Computed values

The N–F complex (NO–FO) in monoclinic zirconium dioxide (charge +1, spin 1/2, on the O site with 3 Zr at a mean 2.09 Å and the O site with 3 Zr at a mean 2.09 Å, about C1 symmetry, nucleus: Zr with 5 O at 2.05 to 2.22 Å, 1 N at 2.13 Å and 1 F at 2.35 Å, 2.13 Å from the atom with the most spin) was studied in r2SCAN on HSE06 geometries (remark: this charge is never the stable one; the isotropic part is numerically unsure by about 3 MHz; the isotropic part lacks core polarization; in a test radical the isotropic part was over 25% off the all-electron value), where its isotropic hyperfine parameter a for zirconium-91 equals 15.8 MHz.